When CuNb7S16 in P2/c is calculated with r²SCAN+rVV10, the magnetization M is 0.00 μB per atom.
We ran DFT-r2SCAN on ZnLiGe₃N₅ in P2₁ and found that its magnetization M is 0.00 μB per atom.
We ran DFT-r2SCAN on Ta₃₆MgSi₁₇C₁₈ in P-6m2 and found that its magnetization M is 0.00 μB per atom.
We ran HSE06+D3 on chalcopyrite AlCuS₂ and found that its magnetization M is 0.00 μB per atom.
When ordered RuTe₀.₂₅Se₁.₇₅ in P2₁ is calculated with r²SCAN+rVV10, the magnetization M is 0.00 μB per atom.
We ran r²SCAN+rVV10 on AlMgSbTe in Pca2₁ and found that its magnetization M is 0.00 μB per atom.
When Mg₂Cs₂Se₂S in I4/mmm is calculated with DFT-HSE06, the magnetization M is 0.00 μB per atom.
We ran DFT-PBEsol on TiTe in P-6m2 and found that its magnetization M is 0.00 μB per atom.
When InAs2O6 in Cc is calculated with DFT-HSE06, the magnetization M is 0.00 μB per atom.
When NaBa₂O₆ in P4₂/mnm is calculated with DFT-r2SCAN (remark: the magnetic order is undecided), the magnetization M is 0.11 μB per atom.
When Gd₅Sr₂As₅O₂ in I4/mmm is calculated with DFT-r2SCAN (remark: the magnetic order is undecided), the magnetization M is 0.00 μB per atom.
We ran DFT-r2SCAN on Ti4TcO10 in I41/a and found that its magnetization M is 0.00 μB per atom.
We ran HSEsol on ScGaO3 in Pnma and found that its magnetization M is 0.00 μB per atom.
When ZnZrB₂O₆ in R-3 is calculated with DFT-HSE06, the magnetization M is 0.00 μB per atom.
When Rh₄NaSi₃ in P4/mmm is calculated with DFT-r2SCAN, the magnetization M is 0.00 μB per atom.
We ran r²SCAN+rVV10 on Y₂Ba₃O₅ in I4/mmm (remark: the magnetic order is undecided) and found that its magnetization M is 0.17 μB per atom.
When Ag₆Cu₃₂NaK₂ in P-3m1 is calculated with DFT-r2SCAN, the magnetization M is 0.00 μB per atom.
We ran DFT-r2SCAN on SrIrSb in P213 and found that its magnetization M is 0.00 μB per atom.
We ran r²SCAN+rVV10 on AlMg₃CuTe₅ in P1 and found that its magnetization M is 0.00 μB per atom.
When Pt₃Ir₃Ni₂ in P4/nmm is calculated with DFT-r2SCAN (remark: the magnetic order is undecided), the magnetization M is 0.35 μB per atom.
We ran DFT-r2SCAN on Ru₂LuHo₂Si₃ in Cmcm (remark: 4f moments left out) and found that its magnetization M is 0.00 μB per atom.
We ran r²SCAN+U on PdNi₁₅Mg₈O₂₄ in Cmm2 and found that its magnetization M is 0.00 μB per atom.
When TlY3F10 in Fm-3m is calculated with DFT-r2SCAN, the magnetization M is 0.00 μB per atom.
When Cs₁₀Si₄Te₂Se in Cm is calculated with r²SCAN+rVV10, the magnetization M is 0.00 μB per atom.
We ran DFT-r2SCAN on Be₁₃Ba in P-3 and found that its magnetization M is 0.01 μB per atom.
We ran r²SCAN+rVV10 on AcRhO3 in Pnma and found that its magnetization M is 0.00 μB per atom.
When Cs₂HfO₄ in C2/c is calculated with DFT-r2SCAN, the magnetization M is 0.00 μB per atom.
When Y₂NaOF₅ in I-4m2 is calculated with DFT-r2SCAN, the magnetization M is 0.00 μB per atom.
We ran DFT-r2SCAN on Hf₂₀BaSe₁₂ in P2/m and found that its magnetization M is 0.00 μB per atom.
When La₂BC in Cmcm is calculated with DFT-r2SCAN, the magnetization M is 0.00 μB per atom.
When BaTaN2 in P21/m is calculated with r²SCAN+rVV10, the magnetization M is 0.00 μB per atom.
When Zr₈Hf₈C₁₂F₉ in P-3m1 is calculated with DFT-r2SCAN, the magnetization M is 0.00 μB per atom.